Simulation summary

Task: estimate the r²SCAN result for Ba<sub>3</sub>Mg<sub>2</sub> (P-3m1).
Answer: magnetic moment 0.1 μB/atom